Calculated properties

r2SCAN ΔSCF on HSE06 geometries gives a Si atom (bonded to 4 O at 1.61 to 1.64 Å; 4.2 Å from the defect's centre; 2.5 Å into the amorphous SiO2 from the interface at the Si face (0001) of 4H-SiC) at a regular C-C bond with added F (charge +1; 0.2 Å into the 4H-SiC from the interface at the Si face (0001) of 4H-SiC) in a stack of model 4 of the polar SiO2/4H-SiC interfaces (remark: atoms' shifts narrowly missed their lab check; one small model of the interface; the passivant doesn't stay bonded at the defect; a bond of the stack has broken; the named bond stays whole, and another breaks; the frozen core made Si's shifts 12% too large in test molecules) a core-level Si 2p binding-energy shift (relative to the same atom without the defect) of 0.28 eV.
PBEsol ΔSCF on HSE06 geometries gives a Si atom (bonded to 3 O at 1.62 to 1.65 Å and 1 Si at 2.39 Å; 1.2 Å from the defect's centre; 6.1 Å into the amorphous HfSiO4 from the interface) at an O vacancy (charge 0; 5.7 Å into the amorphous HfSiO4 from the interface) in a stack of HfSiO4/Si(001) interface (remark: atoms' shifts narrowly missed their lab check; one small model of the interface; the frozen core made Si's shifts 12% too large in test molecules; includes this model's interface dipole) a core-level Si 2p binding-energy shift (relative to the mean line inside the Si without the defect) of 2.31 eV, an initial-state part of the Si 2p shift (relative to the mean line inside the Si without the defect) of 0.75 eV and a final-state (screening) part of the Si 2p shift (relative to the mean line inside the Si without the defect) of 1.56 eV.
r2SCAN ΔSCF on HSE06 geometries predicts that a Si atom (bonded to 3 Si at 2.35 to 2.42 Å; 2.1 Å from the defect's centre; 8.8 Å into the Si from the interface) at a Si vacancy (charge -2; 8.6 Å into the Si from the interface) in a stack of SiO2/Si(110) interface (remark: atoms' shifts narrowly missed their lab check; one small model of the interface; the frozen core made Si's shifts 12% too large in test molecules) has a core-level Si 2p binding-energy shift (relative to the mean line inside the Si without the defect) of -0.96 eV.
HSE06 ΔSCF predicts that a Si atom (bonded to 1 F at 1.62 Å and 3 Si at 2.34 to 2.46 Å; bonded to the added F; 1.2 Å into the Si from the interface) at an O vacancy with added 2 F (charge 0; 1.5 Å into the amorphous Si4O5N2 from the interface) in a stack of Si4O5N2/Si(001) interface (remark: atoms' shifts narrowly missed their lab check; one small model of the interface; the frozen core made Si's shifts 12% too large in test molecules) has a core-level Si 2p binding-energy shift (relative to the same atom without the defect) of 0.16 eV.